Simulation summary

[r2SCAN] VRuBe2 (I4/mmm): V/N = 10.9 Å³/atom
[r2SCAN] InZr6Sn16RuO48(10-11) (P-31m): specific surface energy = 1.21 J/m²
[PBEsol] CoBe4Si (F-43m): net spin moment = 0.00 μB/atom
[RPBE] Y3Cd2Ga4Ge2(0001) (P-3m1): RPBE ΔE_ads(*O) = 1.18 eV
[r2SCAN] YTiO2N (P212121): density = 5.30 g/cm^3, energy above the convex hull of competing phases = 59 meV per atom, crystal binding energy relative to isolated atoms = 6.86 eV/atom
[r2SCAN] Fe7Ga3 (C2/m): maximum on-site magnetic moment = 2.72 μB, magnetization = 1.67 T, Fermi-level spin polarization magnitude = 20 %, energy gain of the FM state over the most stable alternative spin configuration = 46 meV per magnetic atom
[r²SCAN+rVV10] 2H-chromium disulfide: ΔEf = -0.71 eV/atom
[r2SCAN] Li9Ti20N30 (C2): V/N = 9.5 Å³/atom